DFT results

clean (100) surface of silicon with p(2×2) ordering of buckled dimers, Sn atom (bonded to 4 N) of intact adsorbed Sn(NMe2)4, adsorbed at an areal density of 0.85/nm² by r²SCAN ΔSCF on r²SCAN+rVV10 geometries (remark: its lab check passed, but had no case like this; its calibration, in a metal, may not carry over; at best metastable, as a reacted form is lower; less sure, as electrons probably drifted into a level that the hole pulls down) -> binding energy E_b of the tin 3d5/2 level with respect to the vacuum level of the surface without adsorbates (calibrated to one measured line) 491.49 eV
gaseous tetraethyltin (SnEt4), Sn atom (bonded to 4 C), isolated molecule by HSE06 ΔSCF on r²SCAN+rVV10 geometries (remark: its calibration, in a metal, may not carry over) -> binding energy E_b of the tin 3d5/2 level with respect to the vacuum level on a scale anchored to one measured peak 490.82 eV
bare Mo(110), Sn atom (bonded to 4 N, and to 2 Mo of the surface) of intact adsorbed Sn(NMe2)4, coverage 0.89 per nm² by r²SCAN ΔSCF on r²SCAN+rVV10 geometries (remark: its lab check passed, but had no case like this; its calibration, in a metal, may not carry over; at best metastable, as a reacted form is lower) -> Sn 3d5/2 binding energy (referenced to the Fermi level, calibrated to one measured line) 485.49 eV
gaseous bis(bis(trimethylsilyl)amido)tin (Sn(hmds)2), Sn atom (bonded to 2 N), gas phase, single molecule by RPBE ΔSCF on r²SCAN+rVV10 geometries (remark: its calibration, in a metal, may not carry over) -> binding energy E_b of the tin 3d5/2 level with respect to the vacuum level on a scale anchored to one measured peak 491.55 eV
gaseous tetrakis(tert-butoxo)tin (Sn(OtBu)4), Sn atom (bonded to 4 O), gas phase, single molecule by HSE06 ΔSCF on r²SCAN+rVV10 geometries (remark: its calibration, in a metal, may not carry over) -> binding energy E_b of the tin 3d5/2 level with respect to the vacuum level on a scale anchored to one measured peak 492.37 eV
gaseous tin tetrachloride (SnCl4), Sn atom (bonded to 4 Cl), isolated molecule by RPBE ΔSCF on r²SCAN+rVV10 geometries (remark: its calibration, in a metal, may not carry over) -> binding energy E_b of the tin 3d5/2 level with respect to the vacuum level on a scale anchored to one measured peak 494.67 eV
uncovered (111) face of copper, Sn atom (in Br2Sn; bonded to 2 Br, and to 3 Cu of the surface) of reacted SnBr4 (split into Br2Sn (on Cu) and 2 × Br (on Cu)), adsorbed at an areal density of 1.14/nm² by PBEsol ΔSCF on r²SCAN+rVV10 geometries (remark: its lab check passed, but had no case like this; its calibration, in a metal, may not carry over; other products may be lower) -> Sn 3d5/2 binding energy (referenced to the Fermi level, calibrated to one measured line) 485.68 eV
hydroxylated wurtzite ZnO(0001) (5.6 bridging OH/nm²), Sn atom (in C6H18N3Sn; bonded to 3 N, and to 2 O of the surface) of the adsorbed product of the step O-H* + Sn(NMe2)4 → O-Sn(NMe2)3* + HNMe2, adsorbed at an areal density of 0.92/nm² by r²SCAN ΔSCF on r²SCAN+rVV10 geometries (remark: its lab check passed, but had no case like this; the slab has an unscreened polarization field; the slab's own field lowers the top's lines by roughly 0.2 eV against the substrate's; its calibration, in a metal, may not carry over; the product may have lower forms) -> binding energy E_b of the tin 3d5/2 level with respect to the vacuum level of the surface without adsorbates (calibrated to one measured line) 489.21 eV